PET-OMat-S (machine-learned potential) gives La6ZnBi2 (P-62m) an elastic constant C44 of 20.88 GPa, a VRH Poisson's ratio of 0.362, a v_L (polycrystal) of 2.723 km/s, a v_t (polycrystal) of 1.265 km/s and a Debye temperature Θ_D from the average sound velocity of 131.5 K.
MACE-MPA-0 (machine-learned potential) gives Y5NiSe4 (I4/m) an elastic constant C44 of 28.64 GPa, a VRH Poisson's ratio of 0.254, a v_L (polycrystal) of 4.518 km/s, a v_t (polycrystal) of 2.594 km/s and a Debye temperature Θ_D from the average sound velocity of 296.4 K.
EAM (force field) predicts that Ti2TaCo3 (P4/mmm) (remark: doubtful: it relaxed to a cell whose proportions differ from the given one's by over 8%) has an elastic constant C44 of 103.3 GPa, a VRH Poisson's ratio of 0.360, a v_L (polycrystal) of 4.786 km/s, a v_t (polycrystal) of 2.239 km/s and a Debye temperature Θ_D from the average sound velocity of 310.7 K.
PET-OMAD-S (machine-learned potential) predicts that Hf2ZrTi5N8 (R3m) has an elastic constant C44 of 188.2 GPa and a VRH Poisson's ratio of 0.254.
MACE-MPA-0 (machine-learned potential) predicts that Ti3NbFe2 (P4/mmm) has an elastic constant C44 of 68.41 GPa, a VRH Poisson's ratio of 0.357, a v_L (polycrystal) of 5.965 km/s, a v_t (polycrystal) of 2.810 km/s and a Debye temperature Θ_D from the average sound velocity of 385.8 K.
PBEsol gives Mo3InS3 (P6_3/m) an elastic constant C44 of 22.80 GPa, a VRH Poisson's ratio of 0.267, a v_L (polycrystal) of 3.491 km/s, a v_t (polycrystal) of 1.969 km/s and a Debye temperature Θ_D from the average sound velocity of 242.9 K.
PET-OMat-S (machine-learned potential) gives Mg6In2Ga (P-62m) an elastic constant C44 of 15.09 GPa, a VRH Poisson's ratio of 0.310, a v_L (polycrystal) of 4.253 km/s, a v_t (polycrystal) of 2.231 km/s and a Debye temperature Θ_D from the average sound velocity of 264.4 K.
EAM (force field) gives Mg4PdAl (I422) an elastic constant C44 of 26.74 GPa and a VRH Poisson's ratio of 0.429.
MACE-MPA-0 (machine-learned potential) gives Rb2ZrCl4Br2 (I4/m) an elastic constant C44 of 0.80 GPa, a VRH Poisson's ratio of 0.311, a v_L (polycrystal) of 1.425 km/s, a v_t (polycrystal) of 0.746 km/s and a Debye temperature Θ_D from the average sound velocity of 75.91 K.
EAM (force field) gives Fe2Co3Pd3 (P3m1) an elastic constant C44 of 47.27 GPa, a VRH Poisson's ratio of 0.357, a v_L (polycrystal) of 4.907 km/s, a v_t (polycrystal) of 2.314 km/s and a Debye temperature Θ_D from the average sound velocity of 331.4 K.
SevenNet-l3i5 (machine-learned potential) predicts that FeCo4 (R-3m) has an elastic constant C44 of 55.00 GPa, a VRH Poisson's ratio of 0.362, a v_L (polycrystal) of 5.052 km/s, a v_t (polycrystal) of 2.353 km/s and a Debye temperature Θ_D from the average sound velocity of 357.4 K.
PET-OMAD-S (machine-learned potential) gives InYZn (P-62m) an elastic constant C44 of 56.50 GPa, a maximum phonon frequency at Γ (simulation cell) of 179.8 cm^-1, a VRH Poisson's ratio of 0.274, a v_L (polycrystal) of 4.104 km/s, a v_t (polycrystal) of 2.290 km/s and a Debye temperature Θ_D from the average sound velocity of 272.9 K.